{"formula": "Ir–ring bond cleavage in Ir(cyclo[CCHCHCHCH])(CO)₂* on Ir(111) to give adsorbed Ir(CO)₂ and adsorbed cyclo[CCHCHCHCH]", "xc": "harmonic transition-state theory on RPBE//rev-vdW-DF2", "remark": "an adsorbate's ring lies on the surface, and has nearly left its metal", "log10 of the forward rate constant in s⁻¹ (200 °C)": 7.0, "log10 of the forward rate constant in s⁻¹ (300 °C)": 8.2, "log10 of the forward rate constant in s⁻¹ (400 °C)": 9.0}
{"formula": "H₂(ads) → 2 H(ads) on Mo(110) covered with 3.6 PF₃ nm⁻²", "case": "1.12 nm² cell", "xc": "harmonic transition-state theory on optB88-vdW//rev-vdW-DF2", "remark": "the same calculation in rev-vdW-DF2 missed its lab check on clean surfaces' barriers; it may split as it lands", "log10 of the forward rate constant in s⁻¹ (200 °C)": 11.8, "log10 of the forward rate constant in s⁻¹ (300 °C)": 12.0, "log10 of the forward rate constant in s⁻¹ (400 °C)": 12.2}
{"formula": "the reaction Pt(CH2CHCH2)* + O* → Pt* + CH2CH(CH2)O* on Pt(111)", "xc": "harmonic transition-state theory on optB88-vdW//rev-vdW-DF2", "remark": "the same calculation in rev-vdW-DF2 missed its lab check on barriers; the saddle has no imaginary mode on a rigid slab; the saddle is only one stage's, and another may be higher; the barrier may be too low, as DFT didn't follow the whole path; DFT didn't follow the whole path", "log10 of the forward rate constant in s⁻¹ (200 °C, per site at unit coverages)": -11.3, "log10 of the forward rate constant in s⁻¹ (300 °C, per site at unit coverages)": -7.3, "log10 of the forward rate constant in s⁻¹ (400 °C, per site at unit coverages)": -4.4, "log10 of the backward rate constant in s⁻¹ (300 °C, per site at unit coverages)": -1.1}
{"formula": "the reaction Mo(N(CH3)2)* → Mo* + N(CH3)2* on Mo/Si-terminated tetragonal MoSi2(110)", "xc": "harmonic transition-state theory on RPBE//rev-vdW-DF2", "log10 of the forward rate constant in s⁻¹ (200 °C)": -1.7, "log10 of the forward rate constant in s⁻¹ (300 °C)": 0.7, "log10 of the forward rate constant in s⁻¹ (400 °C)": 2.4, "log10 of the backward rate constant in s⁻¹ (300 °C, per site at unit coverages)": 8.5}
{"formula": "*O₃ → *O₂ + *O on Ru(0001) predosed with chlorine to 5.9 atoms nm⁻²", "case": "1.02 nm² cell", "xc": "harmonic transition-state theory on optB88-vdW//rev-vdW-DF2", "remark": "the same calculation in rev-vdW-DF2 missed its lab check on clean surfaces' barriers; an adsorbed state may be short-lived; it may split as it lands; no saddle, as the path falls straight to the products", "log10 of the forward rate constant in s⁻¹ (200 °C)": 13.0, "log10 of the forward rate constant in s⁻¹ (300 °C)": 13.1, "log10 of the forward rate constant in s⁻¹ (400 °C)": 13.1}
{"formula": "Ni(PF₃)₄(a) → Ni(PF₃)₃(a) + PF₃(a) at the Al-terminated Ni₂Al₃(10-11) surface", "xc": "harmonic transition-state theory on r2SCAN+rVV10//rev-vdW-DF2", "remark": "the same calculation in rev-vdW-DF2 missed its lab check on barriers; only an estimate, as no saddle converged", "log10 of the forward rate constant in s⁻¹ (200 °C)": 3.2, "log10 of the forward rate constant in s⁻¹ (300 °C)": 4.9, "log10 of the forward rate constant in s⁻¹ (400 °C)": 6.1, "log10 of the reaction probability per collision from the gas (300 °C)": -7.4}
{"formula": "dissociation of adsorbed SiH₃CH₃ into SiH₂CH₃* and H* on Si-terminated NbSi₂(10-12) bearing 3.9 N(CH₃)₂ per nm²", "case": "1.53 nm² cell", "xc": "harmonic transition-state theory on RPBE//rev-vdW-DF2", "remark": "an adsorbed state may be short-lived; the layer rearranges into a higher form than its reference, and a lower one may exist; the reactant is unbound in this method, so this means little", "log10 of the forward rate constant in s⁻¹ (200 °C)": 2.1, "log10 of the forward rate constant in s⁻¹ (300 °C)": 3.6, "log10 of the forward rate constant in s⁻¹ (400 °C)": 4.6}
{"formula": "elementary step Al(Me-amd)* → Al* + Me-amd* on the Cu(111) surface", "case": "Me-amd: N,N'-dimethylacetamidinate", "xc": "harmonic transition-state theory on r2SCAN+rVV10//rev-vdW-DF2", "remark": "the same calculation in rev-vdW-DF2 missed its lab check on barriers; DFT didn't follow the whole path", "log10 of the forward rate constant in s⁻¹ (200 °C)": -4.4, "log10 of the forward rate constant in s⁻¹ (300 °C)": -1.7, "log10 of the forward rate constant in s⁻¹ (400 °C)": 0.2, "log10 of the backward rate constant in s⁻¹ (300 °C, per site at unit coverages)": 11.4}
{"formula": "reaction H2O2* → 2 OH* on Rh(111) precovered with 1.3 hfac per nm²", "case": "1.57 nm² cell, hfac: hexafluoroacetylacetonate", "xc": "harmonic transition-state theory on rev-vdW-DF2", "remark": "this method missed its lab check on clean surfaces' barriers; an adsorbed state may be short-lived; the saddle is mainly another motion than the bond's breaking", "log10 of the forward rate constant in s⁻¹ (200 °C)": 11.9, "log10 of the forward rate constant in s⁻¹ (300 °C)": 11.9, "log10 of the forward rate constant in s⁻¹ (400 °C)": 11.9}
{"formula": "reaction H2* + I* → HI* + H* on Al-terminated θ-CuAl2(001) precovered with 6.8 I per nm²", "case": "1.46 nm² cell", "xc": "harmonic transition-state theory on rev-vdW-DF2", "remark": "this method missed its lab check on clean surfaces' barriers; the surface itself rearranges; the path may rise further; only an estimate, as no saddle converged", "log10 of the forward rate constant in s⁻¹ (200 °C, per site at unit coverages)": 3.6, "log10 of the forward rate constant in s⁻¹ (300 °C, per site at unit coverages)": 4.7, "log10 of the forward rate constant in s⁻¹ (400 °C, per site at unit coverages)": 5.5, "log10 of the backward rate constant in s⁻¹ (300 °C, per site at unit coverages)": 7.0}
{"formula": "RuAl(100) surface reaction CH₃CCHCCH₂* → CH₂CCHCCH₂* + H* (Al-terminated slab, 7.4 at./nm² of preadsorbed Al)", "case": "1.07 nm² cell", "xc": "harmonic transition-state theory on optB88-vdW//rev-vdW-DF2", "remark": "the same calculation in rev-vdW-DF2 missed its lab check on clean surfaces' barriers", "log10 of the forward rate constant in s⁻¹ (200 °C)": -0.3, "log10 of the forward rate constant in s⁻¹ (300 °C)": 1.9, "log10 of the forward rate constant in s⁻¹ (400 °C)": 3.4, "log10 of the backward rate constant in s⁻¹ (300 °C, per site at unit coverages)": 2.9}
{"formula": "reaction Al(dmap)I* → Al(dmap)* + I* on Al/Cu-terminated η2-CuAl(001) (axes b < c < a)", "case": "dmap: 1-dimethylamino-2-propoxide", "xc": "harmonic transition-state theory on r2SCAN+rVV10//rev-vdW-DF2", "remark": "the same calculation in rev-vdW-DF2 missed its lab check on barriers; the saddle has no imaginary mode on a rigid slab", "log10 of the forward rate constant in s⁻¹ (200 °C)": 9.8, "log10 of the forward rate constant in s⁻¹ (300 °C)": 10.3, "log10 of the forward rate constant in s⁻¹ (400 °C)": 10.5}
{"formula": "the reaction Co(tmeda)* → Co(CH3N(CH2)CH2CH2N(CH3)CH3)* + H* on Co/Si-terminated CoSi2(110)", "case": "tmeda: tetramethylethylenediamine", "xc": "harmonic transition-state theory on optB88-vdW//rev-vdW-DF2", "remark": "the same calculation in rev-vdW-DF2 missed its lab check on barriers", "log10 of the forward rate constant in s⁻¹ (200 °C)": 2.3, "log10 of the forward rate constant in s⁻¹ (300 °C)": 4.4, "log10 of the forward rate constant in s⁻¹ (400 °C)": 5.9, "log10 of the backward rate constant in s⁻¹ (300 °C, per site at unit coverages)": 4.4}
{"formula": "NiSi(010) surface step SiFN(CH₃)₂(ad) → SiN(CH₃)₂(ad) + F(ad) (Ni/Si-terminated, cell edges b < a < c)", "xc": "harmonic transition-state theory on RPBE//rev-vdW-DF2", "log10 of the forward rate constant in s⁻¹ (200 °C)": 7.3, "log10 of the forward rate constant in s⁻¹ (300 °C)": 8.6, "log10 of the forward rate constant in s⁻¹ (400 °C)": 9.4, "log10 of the backward rate constant in s⁻¹ (300 °C, per site at unit coverages)": 9.7}
{"formula": "reaction Ti(C6H6)2* → Ti(cyclo[CCHCHCHCHCH])(C6H6)* + H* on Si/Ti-terminated C54-TiSi2(131) (axes a < b < c)", "xc": "harmonic transition-state theory on rev-vdW-DF2", "remark": "this method missed its lab check on barriers; the barrier may be too low, as DFT didn't follow the whole path", "log10 of the forward rate constant in s⁻¹ (200 °C)": 7.1, "log10 of the forward rate constant in s⁻¹ (300 °C)": 7.8, "log10 of the forward rate constant in s⁻¹ (400 °C)": 8.4, "log10 of the backward rate constant in s⁻¹ (300 °C, per site at unit coverages)": -6.1, "log10 of the reaction probability per collision from the gas (300 °C)": 0.0}
{"formula": "surface reaction SiF₃CH₃(a) → SiF₂CH₃(a) + F(a) on the Si termination of HfSi(210) (unit cell axes b < c < a)", "xc": "harmonic transition-state theory on rev-vdW-DF2", "remark": "this method missed its lab check on barriers; DFT didn't follow the whole path", "log10 of the forward rate constant in s⁻¹ (200 °C)": 8.4, "log10 of the forward rate constant in s⁻¹ (300 °C)": 9.1, "log10 of the forward rate constant in s⁻¹ (400 °C)": 9.6, "log10 of the backward rate constant in s⁻¹ (300 °C, per site at unit coverages)": 4.0, "log10 of the reaction probability per collision from the gas (300 °C)": -2.3}